With r2SCAN meta-GGA, we obtain for HfTe2O6 (space group C2/m, monoclinic) an energy of formation of -1.89 eV per atom.

Calculations on NOF3 (space group Pnma) with HSE06+D3 yield an energy of formation of -0.51 eV per atom.